DFT results

r2SCAN+rVV10 run on (2×1)-reconstructed Si(100) surface with each dimer atom capped by a single H, band of the scissor of CH2 bonded to two C (mixed with the antisymmetric deformation of CH3 bonded to C; one mode per cell) at the reacting site after the step Si-H* + Si(nPr)Cl3 → Si-Si(nPr)Cl2* + HCl, 1.2 nm² supercell (remark: the product may have lower forms) finished: fraction of the band's vibrational character from the assigned motion = 71 %
r2SCAN+rVV10 run on α-cristobalite SiO2(101) with 4.9 single silanols per nm², band of the Hf-Cl stretch of Cl bonded to Hf (one mode per cell) at the reacting site after the step Hf-O-H* + HfCl4 → Hf-O-HfCl3* + HCl (earlier: HfCl4 binds at O-H and loses Cl as HCl, then H2O replaces the grafted group's Cl with OH, releasing HCl (three times)), 1.6 nm² cell (remark: the product may have lower forms; less sure, as it couples to atoms that were held) finished: fraction of the band's vibrational character from the assigned motion = 67 %